Simulation summary

compound; space group; case; theory; remark; result
the reaction Ru(C6H6)(tmm)* → Ru(cyclo[CCHCHCHCHCH])(tmm)* + H* on Ru(0001); -; tmm: trimethylenemethane; optB88-vdW//rev-vdW-DF2; this method puts whole depositions too far uphill; reaction energy (each species adsorbed separately) -2.86 eV
N-vacancy defect near the interface of pseudomorphically strained Al₀.₂₅Ga₀.₇₅N on GaN(0001); -; 3.5 Å into the Al0.25Ga0.75N from interface 1, the Ga face, (0001), of GaN against Al0.25Ga0.75N, at a site bonded to 1 Al + 3 Ga; HSE06; one site in one model; "net spin moment (charge state +3) 0.00 μB; shortest distance across the vacancy, Ga-Ga (charge state +3) 3.85 Å"
Ta in place of one Si atom in the top plane of the Ru/Si-terminated CsCl-type RuSi(110) surface; -; -; rev-vdW-DF2; -; "height of Ta above the clean surface's top atoms 0.06 Å; displacement of Ta from the lattice site 0.06 Å; distance from Ta to the nearest Ru 2.64 Å; distance from Ta to the nearest Si 2.86 Å; Bader charge of Ta 1.18 e; largest displacement of a host atom 0.14 Å"
diamond cubic silicon; Fd3̄m, #227; single vacancy, in its lowest form at each charge; HSE06; the spin is unsure; "change in formation energy at a hydrostatic volume change of -1.5% (charge 0) -231 meV; change in formation energy at a hydrostatic volume change of +1.5% (charge 0) 198 meV; change in formation energy at -2% biaxial strain in the (001) plane in the most favourable orientation (charge 0) -965 meV; change in formation energy at +2% biaxial strain in the (001) plane in the most favourable orientation (charge 0) 68 meV; change in formation energy at -1% strain under uniaxial stress along [110] in the most favourable orientation (charge 0) -211 meV; change in formation energy at +1% strain under uniaxial stress along [110] in the most favourable orientation (charge 0) 19 meV"
amorphous Ga-Zn oxide (Ga:Zn = 1:1); -; "O atom (bonded to 4 Zn; 3.54 Å from the defect) at an O vacancy (charge +2; the missing O was bonded to 1 Ga and 2 Zn; nearest metals Ga at 1.8 Å, Zn at 2.1 Å, Zn at 2.2 Å, Ga at 3.2 Å and Zn at 3.5 Å)"; r2SCAN; "such values missed their lab check; a learned potential made the glass"; "quadrupole coupling C_Q of ¹⁷O -2.20 MHz; field-gradient asymmetry η 0.47"
α-alumina; -; hydrogen at an interstitial site complexed with a carbon dopant on an aluminum site, charge -1, spin 1/2, about C1 symmetry, nucleus: Al with 6 O at 1.84 to 2.13 Å, 3.08 Å from the atom with the most spin; HSE06; "this charge is never the stable one; the isotropic part lacks core polarization"; "isotropic ²⁷Al hyperfine coupling a 11.7 MHz; axial ²⁷Al hyperfine coupling b (A∥ = a + 2b) 1.41 MHz"
pair of neutral P and S atoms in vacuum; -; lowest electronic state found, relative to the separate atoms; scalar-relativistic CCSD(T); not checked against measurements; "interaction energy (0.9 Å apart) 100.8 eV; interaction energy (1 Å apart) 66.93 eV; interaction energy (1.1 Å apart) 42.24 eV; interaction energy (1.2 Å apart) 24.83 eV; interaction energy (1.3 Å apart) 13.17 eV; interaction energy (1.4 Å apart) 5.645 eV"
amorphous Y₂O₃ network; -; reaction Y-O + H2O → Y-OH + H-O of one molecule with one Y-O bond, at one 2.32 Å bond picked for a low transition state, with the attacked Y bonded to 6 O, and the leaving O to 3 Y at angles of 96° and 131° to the bond; r2SCAN+rVV10; "this method missed its lab check on reaction energies; a learned potential made the glass; other bonds change too; the search is unsure in glasses with a metal; the molecule falls apart with no barrier"; reaction energy (from the free gas and the empty glass, negative if favourable) -1.37 eV